{"compound": "ordered WS1.5Te0.5", "system": "substitutional Se on the S site (site 2 of 3) in a sheet, with 8.33% selenium", "method": "r²SCAN+rVV10", "calculated largest Eg near the Fermi energy [eV]": 1.675, "calculated energy separation between the highest filled and lowest empty states [eV]": 1.675}
{"compound": "In2MnTeO8", "space_group": "Cmmm", "method": "r²SCAN", "calculated largest Eg near the Fermi energy [eV]": 1.024, "calculated energy separation between the highest filled and lowest empty states [eV]": 1.024}